DFT results

Task: estimate the GGA-PBE result for the (11-20) surface plane of Cd2 Mg2 Se3 Te1 (No. 156) (4.4 Å film).
Answer: calculated band gap E_g 2.49 eV

Task: estimate the RPBE result for the (001) surface plane of rutile vanadium dioxide (No. 136) (7.1 Å film).
Answer: net magnetic moment μ 0.20 Bohr magnetons per atom

Task: estimate the GGA-PBEsol result for the (0001) surface plane of scandium oxide (Sc2O3) (No. 167) (7.1 Å film).
Answer: surface energy σ 1.24 J m⁻²

Q: What does GGA-PBEsol give for the (010) surface plane of As2 Ga1 In3 Sb2 (No. 8) (8.8 Å film)?
A: The ionization energy is 4.75 eV.

Q: What does PET-OMat-S (machine-learned potential) give for the (100) surface of RuCo5 (C2/m) (18.3 Å film)?
A: The surface energy σ is 2.17 J m⁻².

Task: estimate the MACE-MPA-0 (machine-learned potential) result for Ba1 O9 Sr2 Ti3 (No. 156).
Answer: modulus of rigidity (Hill average) 58.79 GPa, polycrystalline Young's modulus (Hill) 151.8 GPa, max. Γ phonon freq. (computed cell) 797.9 cm^-1, enthalpy of mixing ΔH_mix from the R3m end members BaTiO3 and SrTiO3 5.476 meV/atom, ν_VRH 0.291 and longitudinal sound velocity v_l (polycrystalline) 6.181 km s⁻¹

Q: What does WC give for the (100) surface of Pd2GeSi (Pmn21) (3.5 Å film)?
A: The average DOS within approximately ±0.2 eV of the Fermi level is 0.423 states/eV per atom.

Task: estimate the GGA-PBE result for BaSrTiSnO6 (I-4).
Answer: V/N 13.5 Å³/atom

Q: What does PET-OMat-S (machine-learned potential) give for the (100) surface plane of B1 La1 N1 Ni1 (No. 129) (7.5 Å film)?
A: The surface energy σ is 1.35 J m⁻².

Q: What does PW91 give for the (110) surface plane of C2 Hf1 Zr1 (No. 123) (4.7 Å film)?
A: The calculated band gap E_g is 0.00 eV.

Task: estimate the GGA-PBE result for the (11-20) surface of MgScAlO4 (R3m) (6.5 Å film).
Answer: EA 2.03 eV

Q: What does EAM (force field) give for Co2 Fe1 Pt1 (No. 12)?
A: The V/N is 11.9 Å³/atom.

Task: estimate the r²SCAN result for the (100) surface plane of Al4 F3 N3 (No. 5) (16.4 Å film).
Answer: calculated minimum direct band gap 2.135 eV

Q: What does GGA-PBEsol give for the (11-20) surface plane of Ga2 N1 P1 (No. 156) (3.5 Å film)?
A: The EA is 3.25 eV.

Task: estimate the HSE result for substitutional Mg on the Sc site (site 3 of 3) in Al1 N2 Sc1 (No. 8) (1 in 6).
Answer: calculated max. energy gap near E_F 3.139 eV, calculated energy of the lowest unoccupied state relative to the highest occupied state 0.579 eV, total spin moment m_s of the cell 1 μB and largest atomic spin magnetic moment 0.413 μB

Q: What does WC give for the (11-20) surface plane of Ag1 As1 Bi1 I1 (No. 156) (4.3 Å film) (remark: doubtful: it includes the strain energy of another functional's geometry)?
A: The surface energy σ is 0.36 J m⁻².